DFT results

Q: What does HSE give for delafossite CuInO2 (R-3m)?
A: The calculated band gap is 1.70 eV.

Q: What does GFN1-xTB (tight binding) give for Ag5FCl4 (I4/mmm) (+2.4% biaxial strain in the (001) plane)?
A: The energy difference ΔE with respect to the unstrained lattice is 6.469 meV/atom and the average in-plane stress (σxx + σyy)/2 (tensile > 0) is 1.843 GPa.

Task: estimate the DFT-LDA result for K2TaBr6 (Fm-3m).
Answer: formation energy from the elements -1.56 eV per atom

Q: What does LDA (VWN) give for Ir3Co4 (Immm) (at 9 gigapascals)?
A: The net magnetic moment μ is 0.42 μ_B/atom.

Task: estimate the PBEsol+SOC result for VNi (Pm-3m).
Answer: net magnetic moment μ 0.62 μ_B/atom

Task: estimate the HSE12s result for rutile VO2 (P42/mnm) (remark: doubtful: the cells may be in different spin or electronic states, so their differences needn't come from the stated change).
Answer: largest atomic spin magnetic moment 0.890 Bohr magnetons

Q: What does GGA-PBEsol give for La4ScSbSe2 (P2/m) (fixed La4BiSbSe2 cell)?
A: The average nearest-neighbor distance is 3.065 Å and the Sc-site bond length averaged over the 6 nearest neighbours is 3.278 Å.

Task: estimate the r²SCAN result for Cu2GaAlSe4 (Aem2).
Answer: volumetric mass density 5.131 g/cc, average nearest-neighbor distance 2.383 Å, a-axis length 7.918 Å, lattice constant b 7.935 Å, lattice parameter c 11.12 Å and Ga-site bond length averaged over the 4 nearest neighbours 2.448 Å

Q: What does SCAN give for Na2Sb2TeSe3 (P1)?
A: The electron effective mass m* is 0.23 m_0.

Task: estimate the r²SCAN+SOC result for Ir2CoAl3 (P4/mmm).
Answer: N(E) within ~0.2 eV of EF 0.176 states/eV per atom, largest atomic spin magnetic moment 0.685 Bohr magnetons and largest orbital moment magnitude on any atom 0.020 Bohr magnetons

Q: What does GGA-PBEsol give for AgHSe (Cc)?
A: The k at 193 nm is 1.475.

Q: What does MACE-MPA-0 (machine-learned potential) give for B1 PbTe?
A: The bulk modulus is 39 GPa.
Measurements on PbTe (Fm-3m) find a bulk modulus of 41.1 GPa (303 K).

Task: estimate the LAK result for Ti4FeRh (P4/mmm) (remark: doubtful: it includes the strain energy of another functional's geometry).
Answer: formation energy from the elements -0.27 eV per atom

Q: What does AM05 give for Ca4PbBi2O2 (Pmm2)?
A: The θD^el is 244.6 K.

Q: What does HSE06+D3 give for C3Cl3N3 (C2/c)?
A: The electron effective mass m* is 2.27 m_0.

Q: What does DFT-LDA give for ordered Zr0.25Ti0.75S2 (C2/m) (remark: doubtful: it includes the strain energy of another functional's geometry)?
A: The ΔE vs. R-3m order is -0.295 meV/atom.

Q: What does OFR2 give for Ti2TaMoGe2 (Pmc21)?
A: The N(E) within ~0.4 eV of EF is 0.385 states/eV per atom.

Q: What does GGA-PBEsol give for half-Heusler TiNiGe (F-43m) (+0.8% uniaxial strain along [111])?
A: The calculated band gap is 0.62 eV.

Q: What does DFT-LDA give for Lu2PN2 (I4/mmm) (remark: without LO-TO splitting)?
A: The top zone-centre optical mode is 533 cm^-1.

Q: What does SevenNet-l3i5 (machine-learned potential) give for Ta7Co6 mu phase (+0.5% equibiaxial strain in (0001))?
A: The energy difference ΔE with respect to the unstrained lattice is 0.681 meV/atom and the average in-plane stress (σxx + σyy)/2 (tensile > 0) is 1.501 GPa.

Q: What does vdW-DF2 give for ordered Hf0.5Ti0.5O2 (P-42_1m)?
A: The calculated band gap is 2.30 eV.
Measurements on Hf0.5Ti0.5O2 (orthorhombic, Pbcn) find an optical gap of 3.42 eV (film, annealed, indirect allowed transition, XPS Hf:Ti 0.38:0.62, optical absorption).

Task: estimate the r²SCAN result for CsKGe2H6 (Pm).
Answer: formation energy from the elements -0.19 eV per atom

Task: estimate the r²SCAN result for V6CO2 (P-31m).
Answer: C33 368.5 GPa, C44 125.9 GPa, ν_VRH 0.334, speed of sound (longitudinal, polycrystalline) 7.864 km s⁻¹, aggregate shear-wave velocity VS 3.923 km s⁻¹ and θD^el 596.4 K

Q: What does TASK give for Co2PtNi3 (P3m1) (-1.2% equibiaxial strain in (0001))?
A: The net magnetic moment μ is 1.05 μ_B/atom.

Q: What does HSE06+D3 give for Bi2Sb2STe5 (R3m) (uniaxial strain ∥ [11-20]: -1%)?
A: The calculated band gap is 0.77 eV.

Task: estimate the PET-OMat-S (machine-learned potential) result for W4IrPt3 (Fmm2) (uniaxial strain ∥ [010]: +0.8%).
Answer: V/N 15.5 Å^3/atom

Task: estimate the r²SCAN+D3(BJ)-ATM+SOC result for Pt2Pd3Si4 (P3m1) (at 5 gigapascals).
Answer: calculated band gap 0.00 eV

Task: estimate the rev-vdW-DF2 result for HNiS2 (Pmn2_1).
Answer: formation energy from the elements -0.34 eV per atom

Task: estimate the BEEF-vdW result for CdHgGe2P3As (P1).
Answer: calculated band gap 0.21 eV

Task: estimate the r²SCAN+SOC result for Ta3Hf2W3 (Immm) (remark: doubtful: it includes the strain energy of another functional's geometry).
Answer: formation energy from the elements 0.06 eV per atom

Task: estimate the RPA@r²SCAN result for NbZn2 (I4/mmm) (remark: doubtful: it includes the strain energy of another functional's geometry).
Answer: formation energy from the elements -0.10 eV per atom

Task: estimate the HSE result for Sc6AlGaO (P4/nmm) (remark: doubtful: it includes the strain energy of another functional's geometry).
Answer: formation energy from the elements -0.96 eV per atom